According to r2SCAN+D3(BJ)-ATM, a (010) slab of BiAlCa₂O₆ (P2₁/c, #14) (5.6 Å film) has a calculated energy band gap of 1.3 eV.
At the r²SCAN level, a (100) slab of Al₂PAs (Pca2₁, #29) (3.4 Å film) shows a calculated energy band gap of 2.3 eV.
According to PBEsol, Bi₄SnS₇ (Cm, #8) has a calculated energy band gap of 0.3 eV.
According to GW (G₀W₀@r2SCAN), NbTa₃Zn₂N₈ (R3̄m, #166) has a calculated energy band gap of 0.7 eV.
At the r²SCAN level, Fe₄Nb₃ZrP₄ (Pm, #6) shows a calculated energy band gap of 0.0 eV.
According to HSE06, a (001) thin film of MoV (about 12 Å thick ({100} on the underlying cubic axes), with Re for the outermost Mo) has a calculated energy band gap of 0.0 eV.
At the PBEsol level, GaAl₃Sb₄O₁₆ (C2, #5) shows a calculated energy band gap of 1.8 eV.
According to HSE06, Ge₄Sn₄SeSTe₆ (I4mm, #107) has a calculated energy band gap of 0.5 eV.
According to r²SCAN, a (100) film of LuFe4Ge2 (about 10 Å thick, with Pb for the outermost Ge) has a calculated energy band gap of 0.0 eV.
According to r²SCAN, a (100) slab of Ti₄N₃ (I4/mmm, #139) (8.4 Å film) has a calculated energy band gap of 0.0 eV.
According to evGW@r2SCAN, V₂LiNaSe₃S (C2/m, #12) has a calculated energy band gap of 0.7 eV.
According to r²SCAN, a (010) slab of GeSi₅ (P2₁/m, #11) (7.7 Å film, hydrogen-capped) has a calculated energy band gap of 1.4 eV.
According to r²SCAN, Li3Nb2VCo3Al3 (Cc) has a calculated energy band gap of 0.2 eV.
At the r²SCAN level, a (110) slab of NiRu₂Hf₃ (P4/mmm, #123) (4.5 Å film) shows a calculated energy band gap of 0.0 eV.
According to HSE06, a (010) slab of Sn₂ZnSr (P2₁/m, #11) (13.5 Å film) has a calculated energy band gap of 0.0 eV.
According to WC, Al₃Zr₂ (Fdd2, #43) has a calculated energy band gap of 0.0 eV.